Simulation summary

r2SCAN predicts that monoclinic ordered In$_{0.75}$Ga$_{0.25}$Te$_{0.25}$S$_{0.75}$ in No. 6 has a formation energy of -0.6 eV per atom. r2SCAN gives tetragonal Cu$_{2}$AuGaSe$_{4}$ in No. 121 ((100) biaxial strain, ε = -2%) an energy relative to the unstrained cell of 1.901 meV/atom and a mean in-plane stress, positive in tension of -0.791 GPa. PBEsol gives tetragonal NdAgIn$_{3}$ in No. 107 a density of 8.024 g/cm³, a mean distance to the nearest neighbour of 2.833 Å, a lattice constant a of 4.499 Å, a lattice constant c of 12.20 Å and a mean distance from the Ag site to its 5 nearest neighbours of 2.731 Å. BLYP predicts that tetragonal Nb$_{3}$Pd$_{4}$ in No. 139 has a density of states within about 0.2 eV of the Fermi level of 0.927 states/eV per atom. TASK gives YLuAl2O6 in P-3m1 an electron effective mass of 0.43 electron masses. DSH predicts that monoclinic C$_{18}$H$_{8}$O$_{4}$ in No. 14 has a theoretical band gap of 4.5 eV. r2SCAN predicts that BiCu₂Te₄Y in P2/m, monoclinic has an onset of strong absorption (10 per μm) of 1.856 eV, a reflectance at 589 nm of 46.31 %, a refractive index at 589 nm of 5.089, an extinction coefficient at 589 nm of 0.917, a refractive index at 193 nm of 1.362 and an extinction coefficient at 193 nm of 1.847. PBEsol+DMFT gives tetragonal YFeSn in No. 129 (at the lattice parameters of YFeGe) a largest lasting moment of a d shell in the paramagnet of 0.670 μB, a largest instantaneous moment of a d shell of 1.842 μB and a mass enhancement of the quasiparticles of 1.605.